Y2SiSe [R-3m] / DFT-PBEsol / volume: 23.7 Å³ per atom